hydroxylated (-111) surface of monoclinic ZrO2 with 4.5 bridging OH groups per nm², surface Zr atom (bonded to 6 O, and to Cl of the adsorbate; 1.5 Å below the adsorbate-free surface's top heavy atom) beside intact adsorbed SiH2Cl2, coverage 0.75 per nm²
functional: PBEsol ΔSCF on r2SCAN+rVV10 geometries
remark: its lab check passed, but had no case like this; its calibration, in a metal, may not carry over; at best metastable, as a reacted form is lower; a bond of the surface opens; less sure for a transition metal in a compound
Zr 3d5/2 core ionization energy (relative to the vacuum level of the surface with no adsorbate, calibrated using one experimental peak): 185.90 eV